First-principles data

With r2SCAN, we obtain for the (10-11) surface plane of ordered Ge0.5Si0.5C (P3m1, trigonal) a γ_surf of 2.70 J m-2.
Calculations on ordered In0.5Ga0.5As0.25P0.75 (C2, monoclinic) with r2SCAN yield an average volume per atom of 23.4 Å³ per atom.
With r2SCAN+rVV10, we obtain for the (0001) surface plane of ordered Na2PbSbI0.5Br0.5 (R3m, rhombohedral) (remark: may be polar) a γ_surf of 0.42 J m-2.
With r2SCAN, we obtain for SrDyAlO4 (I4mm, tetragonal) (remark: 4f levels left out) a calculated minimum direct band gap of 4.54 eV.
Calculations on the (100) surface plane of rocksalt magnesium telluride with r2SCAN+rVV10 yield a γ_surf of 0.41 J m-2.
Calculations on α-manganese(II) telluride (P63/mmc, hexagonal) with r2SCAN+rVV10 yield a formation energy from the elements of -0.56 eV atom⁻¹. When MnTe (P63/mmc) is measured, the formation enthalpy is -26.6 kcal/mol (298 K, calorimetry).
With r2SCAN, we obtain for La3Lu5Pd4 (Pm, monoclinic) a bulk modulus K of 62 GPa.
With PBEsol, we obtain for the (01-15) surface of SrLa2Si2S2 (R-3m) a work function Φ of 3.40 eV.
With AMSET without the carriers' screening of phonons (r2SCAN's bands fitted to HSE06's, with spin-orbit coupling), we obtain for CsSnSb (P63mc) (temperature: 600, bands: hse06, carriers: electrons, doping: 19) an n-type carrier mobility at 600 K computed with AMSET of 290 cm² V⁻¹ s⁻¹, an electron mobility μe at 600 K along the second-highest-mobility axis (AMSET) of 335 cm² V⁻¹ s⁻¹, a polar optical phonon (POP) fraction of intrinsic electron scattering at 600 K of 92 %, a 1/τ_POP (electrons, pure crystal, 600 K) of 38.6 per ps, an AMSET carrier mobility at an n-type doping level of 10¹⁹ cm⁻³ and T = 600 K of 186 cm² V⁻¹ s⁻¹ and an electrical conductivity σ calculated with AMSET for 10¹⁹ cm⁻³ electron doping at 600 K of 299 S/cm.
Calculations on KCuS2 (Cmcm, orthorhombic) (element: Cu) with harmonic phonons in HSE06 (as a correction to r2SCAN's) yield a HSE06 frequency of the softest zone-centre optic mode (negative when imaginary) of 30 cm⁻¹, a maximum HSE06 phonon frequency at Γ (no NAC) of 410 cm⁻¹, a phonon ω_min over cell-doubling q (HSE06, < 0 if imaginary) of 26 cm⁻¹, a HSE06 imaginary soft-mode frequency (most negative value, 0 if none) of 0 cm⁻¹, a highest phonon wavenumber from the HSE06 hybrid functional of 417 cm⁻¹ and a first moment of the normalized HSE06 phonon DOS of 186 cm⁻¹.
Calculations on Sr3LaBi3 (C2, monoclinic) with r2SCAN+rVV10 yield an average volume per atom of 36.2 Å³ per atom.
Calculations on KFe3Ti3NbO12 (R3, rhombohedral) with r2SCAN+U yield a shear modulus of elasticity of 92 GPa and a modulus of elasticity in tension of 238 GPa.